At the HSE06 level, a Ta interstitial in 4H-carborundum (4H polytype, charge +2, spin 1/2, about Cs symmetry, nucleus: C with 4 Si at 1.77 to 1.90 Å, 4.09 Å from the atom with the most spin, mean of 2 alike) shows a principal ¹³C hyperfine value (smallest in size) of 9.36 MHz, a principal ¹³C hyperfine value (middle in size) of 9.39 MHz, a principal ¹³C hyperfine value (largest in size) of 13.5 MHz and a core-polarization part of the isotropic ¹³C hyperfine coupling of -1.05 MHz. At the RPBE//rev-vdW-DF2 level, RuOF4 adsorbed on Ru(0001) precovered with 5.9 CH3 per nm² (1.02 nm² cell) (remark: the same calculation in rev-vdW-DF2 missed its lab check on clean surfaces) shows an adsorption energy (negative if bound) of -2.32 eV and a change in adsorption energy from the clean surface (positive if weaker) of 0.67 eV. According to HSE06, V_O near the Al2O3/GaAs(001) interface (As-terminated GaAs) (5.9 Å into the amorphous Al2O3 from interface 1, the upper As-terminated (001) face of GaAs against Al2O3, total charge +1, reaction: H in the O vacancy → the vacancy + H on a nearby anion) (remark: one path at one site in one model; may include a change elsewhere in the stack; the products have a lower arrangement; not checked against measurements) has a reverse barrier of 0.94 eV and a reaction energy (final less initial state) of 1.70 eV. According to r2SCAN+rVV10, an SnS-type monolayer of SnGeSSe (Ge and S above, Sn and Se below) (relaxed from a polar start) (remark: not checked against measurements) has a calculated band gap of 1.36 eV. According to HSE06 on r2SCAN geometries, a Zn atom (bonded to 4 O; 2.85 Å from the defect) at interstitial H (charge -1; as a hydroxyl; nearest metals In at 2.5 Å, In at 2.5 Å, Zn at 2.9 Å, In at 2.9 Å and Zn at 3.0 Å) in amorphous indium gallium zinc oxide with an atomic ratio of In:Ga:Zn = 2:1:3 (remark: such values missed their lab check; a learned potential made the glass; metals trap two of the electrons, and in HSE06 such forms are almost never as stable as charge +1; includes a lasting rearrangement of the glass) has a quadrupole coupling C_Q of ⁶⁷Zn of 41.1 MHz. According to HSE06-D3(BJ)//r2SCAN+rVV10, the reaction O-La(iPrCp)2* + H2O → O-La(iPrCp)(OH)* + iPrCpH (co-reactant's ligand exchange; following O-H* + La(iPrCp)3 → O-La(iPrCp)2* + iPrCpH; the grafted La is bonded to one O and two OH of the surface) on hydroxyl-covered (0001) face of hexagonal La2O3 with an areal density of 10.0 OH nm⁻² (lateral cell area of 1.20 nm²) (remark: not checked against measurements) has an adsorption energy before reaction (negative if bound) of -0.70 eV, a reaction energy (from the separated reactants to the separated products) of 1.23 eV, a reaction energy (from the separated reactants to the separated products, at the best site found) of 0.61 eV, a reaction energy (from the separated reactants to the adsorbed products, before desorption) of 0.02 eV and a desorption energy of the gaseous product of 1.20 eV. According to optB88-vdW//rev-vdW-DF2, CH3N on Al-terminated NiAl(100) (remark: the same calculation in rev-vdW-DF2 missed its lab check) has a formation energy (against CH4(g), NH3(g) and H2(g)) of -0.21 eV. At the rev-vdW-DF2 on r2SCAN+rVV10 geometries level, one Ne atom in amorphous Al3O3N (at one cell's bottleneck, centred 1.84 Å from the nearest atom of the undisturbed glass, closest contact Ne to Al 2.04 Å) (remark: not checked against measurements; a learned potential made the glass; bonds of the glass change; what the saddle joins is unconfirmed; the barrier is only a lower bound for its path) shows a barrier to permeation (highest point of the easiest path through the glass, relative to the free gas) of 3.35 eV and a barrier to diffusion (highest point of the easiest path through the glass, relative to the lowest site) of 2.52 eV. At the optB86b-vdW on r2SCAN geometries level, vacancy-mediated Mn diffusion in Al1 N1 Ti2 [P63/mmc] (substituting for Al, as a complex with a vacant Al site) (remark: the same calculation in r2SCAN missed its lab check; diffusion in real samples may be far faster) shows an activation energy of diffusion with equilibrium vacancies (against bulk Al) of 3.92 eV. According to r2SCAN molecular dynamics, one impact of a neutral 25 eV Ar atom on hydroxylated α-cristobalite SiO2(101) surface (4.9 ≡Si–OH per nm²) with HCl added at 4.9 per nm² (0° incidence, aim 0.1 Å from the highest Si atom, line of flight 1.42 Å from Cl at +2.3 Å and 0.07 Å from H at +0.8 Å relative to the top, T_slab = 0 K) (remark: one trajectory, not a mean) has a greatest depth of the Ar (below the host's highest atom, negative above it) of -0.11 Å, a closest approach of the projectile to any Cl atom of 1.96 Å, a closest approach of the projectile to any H atom of 1.76 Å, a closest approach of the projectile to any O atom of 1.90 Å and a closest approach of the projectile to any Si atom of 2.61 Å. According to r2SCAN, Al migration by the vacancy mechanism in HfC [Fm-3m] (on C's site, paired with a vacancy of C) (remark: not checked against measurements; activation energies built on it missed their lab check) has a migration barrier (in all three dimensions) of 3.01 eV and a top of the highest hop in which the guest moves (above the lowest guest-vacancy pair) of 1.49 eV. According to r2SCAN+rVV10, an individual Zn atom on the (100) surface of W (remark: the slab's magnetism may be an artefact) has a distance to the nearest W atom (at the easiest hop's saddle) of 2.61 Å, a height above the clean surface's outermost atom (at the easiest hop's saddle) of 1.90 Å, a Bader charge (at the easiest hop's saddle) of -0.09 e and a magnitude of its Hirshfeld spin moment (at the easiest hop's saddle) of 0.01 μB. According to LAK on r2SCAN geometries, GaSb (F-43m) with Sn replacing 1.56% of the Ga atoms (2.7×10²⁰ cm⁻³) (neutral dopants in a periodic supercell, lattice constants fixed at the undoped r2SCAN+rVV10 values, without SOC) (remark: not checked against measurements) has an energy of the conduction valley at L relative to the band edge (undoped host) of 0.129 eV, a change on doping in the energy of the conduction valley at L relative to the band edge of 0.014 eV, an energy of the conduction valley at 0.81 of the way from Γ to X relative to the band edge (undoped host) of 0.464 eV and a change on doping in the energy of the conduction valley at 0.81 of the way from Γ to X relative to the band edge of -0.002 eV. At the B3LYP-D4/C-PCM level, the transition state in the aqueous cleavage of the Si-N bond of Si(CH3)3-NHSiH3 (a cluster model of SiCN) by HF with HCl (3 further explicit waters, etchant at 1 mol/L, its parts already together, direct path with no adduct; at this point: Si-F forms, Si-N breaks and 2 H transfers) shows a Si-N distance (bond to the leaving group) of 1.996 Å, a magnitude of the imaginary frequency of 216 cm-1, a Si-F distance (forming bond) of 2.145 Å and an angle between the forming bond and the bond to the leaving group of 178 degrees. At the HSE06 level, Se on O's site in β-Ga2O3 [C2/m] (charge +1, spin 1/2, on the O site with 3 Ga at a mean 1.91 Å, about C1 symmetry, nucleus: O with 4 Ga at 1.88 to 2.14 Å, 2.98 Å from the atom with the most spin) (remark: this charge is never the stable one) shows a principal ¹⁷O hyperfine value (smallest in size) of -10.5 MHz, a principal ¹⁷O hyperfine value (middle in size) of -10.7 MHz, a principal ¹⁷O hyperfine value (largest in size) of -25.4 MHz and a core-polarization part of the isotropic ¹⁷O hyperfine coupling of 3.77 MHz. At the DD-PBE0 on HSE06 geometries level, Ge on Zr's site next to Mg on Zr's site in monoclinic ZrO2 [P21/c] (charge -1, spin 1/2, about C1 symmetry, nucleus: O with 3 Zr at 2.12 to 2.16 Å and 1 O at 2.14 Å, 2.14 Å from the atom with the most spin) (remark: this charge is never the stable one) shows an isotropic ¹⁷O hyperfine coupling a of -66.9 MHz, an axial ¹⁷O hyperfine coupling b (A∥ = a + 2b) of -66.2 MHz, a quadrupole coupling eQVzz/h of ¹⁷O of -5.42 MHz and a net spin on the atom (in its Voronoi cell) of 0.401 electrons. At the r2SCAN+rVV10 level, a surface Si atom (bonded to 3 N, and to C of the adsorbate; 0.5 Å above the adsorbate-free surface's top heavy atom) beside reacted ZnEt2 (split into C2H5Zn (on N) and C2H5 (on Si)) on clean β-Si3N4(10-10) surface (adsorption density 0.76 nm⁻²) (remark: other products may be lower) shows a shortest bond length Si-N of 1.71 Å, a longest bond length Si-N of 1.77 Å and a bond length Si-C (to the adsorbate) of 1.85 Å. According to r2SCAN+rVV10, the reaction PH3(g) → PH2* + H* (dissociative adsorption; PH2 goes to the Al adatom and H to the N rest atom) at an adatom and the nearest rest atom (bare Al and bare N) on 2×2 Al adatom structure of clean AlN(000-1) (lateral cell area of 1.00 nm²) has a zero-point correction to the adsorption energy before reaction of 0.07 eV and a zero-point correction to the reaction energy (from the separated reactants to the product) of 0.12 eV. According to r2SCAN, a Zn interstitial in fluorite calcium difluoride (at the lowest point of the migration energy curve) (remark: a rival form or path lies close; not checked against measurements) has an isotropic principal value of the elastic dipole (positive if it expands the crystal) (charge +2, Fermi level at the valence band top) of 8.9 eV. According to LAK on r2SCAN geometries, a Ga atom (bonded to 4 O; 3.74 Å from the defect) at interstitial H (charge +1; as a hydroxyl; nearest metals Zn at 2.4 Å, Ga at 2.5 Å, Ga at 2.5 Å, In at 2.7 Å and In at 2.8 Å) in amorphous indium gallium zinc oxide with an atomic ratio of In:Ga:Zn = 1:4:1 (remark: such values missed their lab check; a learned potential made the glass) has a quadrupole coupling C_Q of ⁷¹Ga of 16.6 MHz. According to HSE06 on r2SCAN geometries, a single Rh impurity atom in glassy SiOₓ with x = 1.5 (charge state q = +1, electron chemical potential at midgap, average over the cells' most stable sites) (remark: not checked against measurements; the glass is a bond-switching model; the glass settled further in some cells) has a solution energy (against a free Rh atom) of -2.94 eV. At the ωB97M-V/SMD//B3LYP-D4 level, the aqueous reaction S(O)2(OH)(OOH) + H14Si9 (SMILES [SiH2]1[SiH]2[SiH2][SiH]3[SiH2][SiH]1[SiH2][SiH]3[SiH2]2) → H2SO4 + H14OSi9 (SMILES O[Si]12[SiH2][SiH]3[SiH2][SiH]([SiH2][SiH]1[SiH2]3)[SiH2]2) (undissociated solutes at 1 mol L⁻¹ in pure water, no explicit solvent molecules) (remark: checked against only a few measurements) shows a Gibbs energy of reaction at 25 °C of -416.7 kJ/mol and an electronic energy of reaction of -422.8 kJ/mol. According to r2SCAN ΔSCF on r2SCAN+rVV10 geometries, an F atom (bonded to Si; F-Si 1.64 Å) of intact adsorbed SiF4 on hydroxylated monoclinic HfO2(001), with 7.6 bridging OH per nm² (coverage 0.95 per nm²) (remark: its lab check passed, but had no case like this) has a core-level F 1s binding energy (from the vacuum level of the adsorbate-free surface, calibrated to one measured line) of 690.68 eV. According to HSE06 on r2SCAN geometries, an O atom (bonded to 4 In; 3.99 Å from the defect) at interstitial H (charge +1; as a hydroxyl; nearest metals In at 2.6 Å, In at 2.7 Å, In at 2.7 Å, In at 2.8 Å and In at 2.8 Å) in amorphous InZnO_x (In/Zn = 5/1) (remark: such values missed their lab check; a learned potential made the glass) has a quadrupole coupling C_Q of ¹⁷O of 4.72 MHz. At the PBEsol ΔSCF on r2SCAN+rVV10 geometries level, a C atom (in a molecule with no bond to the surface; bonded to 3 H and O) of intact adsorbed Hf(MeCp)2Me(OMe) on hydroxylated alpha-phase Al2O3 (0001) with 15.3 × 10¹⁴ bridging OH groups per cm² (adsorption density 0.73 nm⁻²) (remark: its lab check passed, but had no case like this) shows a core-level C 1s binding energy (from the vacuum level of the adsorbate-free surface, calibrated to one measured line) of 290.53 eV. According to HSE06 on r2SCAN+rVV10 geometries, indium-doped wurtzite GaN (8.33% of cation sites) ((0001) layer, 0% biaxial strain, one quasi-random Ga44In4N48 structure, lowest polarization-inversion path found with no constraint on the path, 48 formula units) has a calculated band gap (at the transition state) of 2.80 eV. At the rev-vdW-DF2//r2SCAN+rVV10 level, iPrOH adsorbed on bare GaN(10-10) (intact molecule, surface coverage 1.01 nm^-2) (remark: not checked against measurements; at best metastable, as a reacted form is lower in r2SCAN+rVV10) shows an adsorption energy (negative if bound) of -1.64 eV. At the r2SCAN+rVV10 level, the reaction TiCl4 → TiCl3* + Cl* (dissociative adsorption) on bare Co(0001) surface (lateral cell area of 0.84 nm²) shows a zero-point correction to the activation barrier (from the adsorbed state) of -0.01 eV, a zero-point correction to the transition-state energy (relative to the separated reactants) of -0.01 eV, a zero-point correction to the adsorption energy before reaction of 0.00 eV and a zero-point correction to the reaction energy (from the separated reactants to the product) of -0.01 eV. At the ωB97M-V/SMD//B3LYP-D4 level, Al(OH)F(H2O)-NHAl(OH)2(H2O)(aq) (unreacted, with the bond to be attacked shown as a dash) shows a Al-N Wiberg bond order (bond to the leaving group) of 0.45, an intrinsic atomic orbital charge on the central Al of 1.60 e, an intrinsic atomic orbital charge on the leaving N of -1.07 e, a HOMO energy of -10.970 eV and a LUMO energy (may be a diffuse state) of 0.445 eV. At the r2SCAN ΔSCF on r2SCAN+rVV10 geometries level, a Cl atom (in Cl2Si; bonded to Si; one of 2 alike) of reacted SiCl2 (turned into Cl3Si (with Cl from the slab, on Si)) on (2×1)-reconstructed Si(100) surface with each dimer atom capped by one Cl (adsorption density 0.85 nm⁻²) (remark: not checked against measurements; other products may be lower) shows a core-level Cl 2p3/2 binding-energy shift (relative to Cl bonded to Si in gaseous SiCl2) of -1.08 eV, an initial-state part of the Cl 2p3/2 shift (relative to Cl bonded to Si in gaseous SiCl2) of 0.44 eV and a final-state (screening) part of the Cl 2p3/2 shift (relative to Cl bonded to Si in gaseous SiCl2) of -1.52 eV. At the level of a mean-field microkinetic model on rev-vdW-DF2 (worse than guessing on published processes), the MoF6/Si3H8 thermal ALD process for MoSi2 on Si-terminated hexagonal MoSi2(10-11) (doses: 10 Pa for 2 s then 100 Pa for 10 s, with 5 s purges) (remark: this model missed its lab check; some by-products' volatility is assumed; saturation is unsure, as dense layers rebuild the surface; self-limited growth) shows a net Mo growth per cycle (100 °C) of 1.8 atoms/nm² and a net Si growth per cycle (100 °C) of 3.5 atoms/nm². According to PBEsol, Co diffusion along the Σ5(210)[001] STGB in fcc Cu (remark: the same calculation in r2SCAN missed its lab check) has an energy of the substitutional Co above the most stable state of Co there of 0.00 eV, an energy of the pair of substitutional Co and a vacancy on Cu sites above the most stable state of Co there of 0.61 eV and an energy of the Co interstitial or interstitialcy above the most stable state of Co there of 0.37 eV.